InCd2NaS4(100) surface [I-42m], thickness t = 12.1 Å
functional: HISS
computed band gap: 2.73 eV